Al₃InAs₃Sb (Amm2, #38) by GGA-PBEsol -> calculated largest energy gap near the Fermi level 0.504 eV, calculated electronic gap between occupied and empty levels 0.504 eV
hexagonal yttria (P3̄m1, #164), W-for-Y substitution, 1/18 substitution by HSE06 hybrid DFT (remark: doubtful) -> calculated largest energy gap near the Fermi level 2.953 eV; vs measured: undoped Y2O3 (Ia-3): band gap 5.5 eV